Computed values

| Formula | Symmetry | System | Functional | Result |
|---|---|---|---|---|
| Zr2TiRh | P4/mmm | - | r2SCAN | volumetric mass density 7.353 g/cc; mean nearest-neighbour distance 2.872 Å; a 3.293 Å; lattice parameter c 6.941 Å; average distance from the Rh site to its 12 nearest neighbors 2.990 Å |
| Ti4RuCu3 | P4mm | - | r2SCAN | volumetric mass density 6.999 g/cc; mean nearest-neighbour distance 2.571 Å; a 4.360 Å; lattice parameter c 6.031 Å; average distance from the Ru site to its 14 nearest neighbors 2.797 Å |
| ordered Pt5In0.5Ga0.5 | C2/m | - | r2SCAN | volumetric mass density 19.07 g/cc; mean nearest-neighbour distance 2.744 Å; a 7.990 Å; lattice parameter b 7.918 Å; lattice parameter c 6.205 Å; lattice angle β of the conventional cell 108.7 deg |
| Ba2AgAuAsP | Cm | - | r2SCAN | volumetric mass density 7.070 g/cc; mean nearest-neighbour distance 2.881 Å; a 19.71 Å; lattice parameter b 4.535 Å; lattice parameter c 7.851 Å; lattice angle β of the conventional cell 113.5 deg |
| CsMg2Cd2As3 | Pmmm | - | r2SCAN | volumetric mass density 4.767 g/cc; mean nearest-neighbour distance 2.836 Å; a 4.474 Å; lattice parameter b 4.505 Å; lattice parameter c 10.91 Å; average distance from the Cd site to its 8 nearest neighbors 2.961 Å |
| Ga7AsSb6 | R3m | - | r2SCAN | volumetric mass density 5.485 g/cc; mean nearest-neighbour distance 2.609 Å; a 4.294 Å; lattice parameter c 73.57 Å; average distance from the Ga site to its 4 nearest neighbors 2.629 Å |
| La3Y3Zn3AlGa2 | Imm2 | - | r2SCAN | volumetric mass density 5.798 g/cc; mean nearest-neighbour distance 3.162 Å; a 5.205 Å; lattice parameter b 15.63 Å; lattice parameter c 7.363 Å; Al–neighbour distance averaged over the 8 closest atoms 3.207 Å |
| Mg5CdTe6 | Pm | - | HSE06 | volumetric mass density 4.066 g/cc; mean nearest-neighbour distance 2.801 Å; a 7.940 Å; lattice parameter b 4.589 Å; lattice parameter c 11.51 Å; lattice angle β of the conventional cell 103.3 deg |
| CrTiCoSi | F-43m | - | PBEsol | volumetric mass density 6.614 g/cc; mean nearest-neighbour distance 2.479 Å; a 5.725 Å; average distance from the Ti site to its 8 nearest neighbors 2.479 Å |
| Ni2CuAl | Pmmm | - | r2SCAN | volumetric mass density 7.664 g/cc; mean nearest-neighbour distance 2.460 Å; a 2.708 Å; lattice parameter b 3.143 Å; lattice parameter c 5.293 Å; shortest interatomic distance involving Ni 2.460 Å |
| Ga2Al2As3Bi | Cmm2 | - | r2SCAN | volumetric mass density 5.226 g/cc; mean nearest-neighbour distance 2.509 Å; a 8.255 Å; lattice parameter b 8.271 Å; lattice parameter c 5.836 Å; average distance from the Bi site to its 4 nearest neighbors 2.646 Å |
| LiMg2AlSe4 | I-4 | - | r2SCAN | volumetric mass density 3.360 g/cc; mean nearest-neighbour distance 2.461 Å; a 5.806 Å; lattice parameter c 11.69 Å; average distance from the Mg site to its 4 nearest neighbors 2.577 Å |
| AlB3N4 | P-43m | -1.5% uniaxial deformation along [110] | r2SCAN | volumetric mass density 3.464 g/cc; mean nearest-neighbour distance 1.626 Å; shortest Al nearest-neighbour distance 1.766 Å; first-shell Al bond distance (max.) 1.772 Å; average lateral strain 0.264 % |
| SrMgIn2Zn2 | P-3m1 | - | r2SCAN | volumetric mass density 5.516 g/cc; mean nearest-neighbour distance 2.875 Å; a 4.628 Å; lattice parameter c 7.664 Å; average distance from the In site to its 7 nearest neighbors 2.936 Å |
| Ge2ClF5 | I4mm | - | PBEsol | volumetric mass density 3.139 g/cc; mean nearest-neighbour distance 1.921 Å; a 5.668 Å; average distance from the Ge site to its 5 nearest neighbors 2.032 Å |
| LaCo2Sn2B | P4/mmm | - | r2SCAN | volumetric mass density 7.814 g/cc; mean nearest-neighbour distance 2.420 Å; a 4.081 Å; lattice parameter c 6.445 Å; average distance from the Sn site to its 4 nearest neighbors 2.590 Å |